{"compound": "cesium potassium gold arsenide CsK4AuAs2", "space_group": "P63/mmc", "method": "r²SCAN+rVV10", "minimum Au–As interatomic distance [Å]": 2.50, "minimum K–As interatomic distance [Å]": 3.23, "minimum Cs–Au interatomic distance [Å]": 3.35}
{"compound": "indium uranium iodide In3UI7", "space_group": "P1", "method": "r²SCAN+U", "minimum U–I interatomic distance [Å]": 3.05, "minimum In–I interatomic distance [Å]": 3.24}
{"compound": "U2N3", "space_group": "P-3m1", "method": "DFT-r2SCAN", "minimum U–N interatomic distance [Å]": 2.24}
{"compound": "titanium palladium nitride Ti4PdN2", "space_group": "Cmcm", "method": "DFT-r2SCAN", "minimum Ti–N interatomic distance [Å]": 2.07, "minimum Ti–Pd interatomic distance [Å]": 2.53}